Simulation summary

At the HSE06 hybrid DFT level, Hg<sub>2</sub>ZnSSe<sub>2</sub> [P3m1, trigonal] shows a calculated bandgap energy of 0.36 eV.
According to rev-vdW-DF2, Sb2S2Te [R-3m] (remark: doubtful) has a hole effective mass (harmonic mean over directions) of 0.417 m_0.
According to HSE06 hybrid DFT, Cu<sub>2</sub>Ni<sub>3</sub>Sn<sub>2</sub> [R-3m, rhombohedral] has an enthalpy of formation of -0.11 eV per atom.
According to r2SCAN+rVV10, Si2I [R-3m] (remark: without LO-TO splitting) has an ω<sub>max</sub>(Γ) of 499 cm-1.
At the DFT (PBEsol) level, RaSrBr<sub>4</sub> [R-3m, rhombohedral] shows a bulk modulus K of 29 GPa.
At the PBEsol+DMFT level, V<sub>4</sub>GaSnC<sub>2</sub> [P-6m2, hexagonal] shows a maximum PM-phase persistent d-shell moment of 0.195 Bohr magnetons, a largest equal-time local magnetic moment of any d shell of 1.825 Bohr magnetons and a quasiparticle mass enhancement of 1.225.
According to DFT (PBEsol), FrTlInCl<sub>3</sub> [Cmmm, orthorhombic] (remark: doubtful: the cell and its end members may not have kept one structure) has a ΔE<sub>mix</sub> vs. I4/mmm FrTl<sub>2</sub>Cl<sub>3</sub> and I4/mmm FrIn<sub>2</sub>Cl<sub>3</sub> of 0.071 meV atom⁻¹.
At the HSE06 hybrid DFT level, LaAuO2 [R-3m] shows a unit-cell edge length a of 3.871 angstrom, a c-axis length of 17.88 angstrom, a ρ of 7.899 g/cc, an average nearest-neighbor distance of 2.110 angstrom, a minimum first-shell distance around Au of 2.000 angstrom and a maximum distance from Au to its first-shell neighbors of 2.000 angstrom.
According to r2SCAN meta-GGA, Cd3Al3Sb3SO2 [Cm] has a V/N of 23.9 A^3/atom.
At the DFT (PBEsol) level, Sr<sub>2</sub>GaTaO<sub>6</sub> [C2/m, monoclinic] shows a frequency of the lowest Γ-point optical mode (negative values denote imaginary frequencies) of 34.32 cm-1.
At the SOGGA level, Pt3In [I4/mmm] shows a DOS near E<sub>F</sub> (about ±0.2 eV) of 0.689 states/eV per atom.
According to DFT (PBEsol), Al4C2SSe [I-4] has an electron band mass of 0.31 m_0.